Q: What does DFT (r2SCAN) give for AgZnAsO4 (space group No. 63) (remark: without LO-TO splitting)?
A: The top optical phonon is 858 cm-1.

Task: estimate the DFT (PBEsol) result for SnCdLi2Te4 (space group No. 82).
Answer: elastic Debye temperature 146.2 K

Q: What does SevenNet-l3i5+D3(BJ) (machine-learned potential) give for α-MgCl2 (space group No. 166)?
A: The lowest optical phonon at the zone centre (negative if imaginary) is 153.3 cm⁻¹.

Task: estimate the DFT-LDA result for AlB2N2P (space group No. 119).
Answer: transverse speed of sound in a polycrystal 7.311 km/s and elastic Debye temperature 1148 K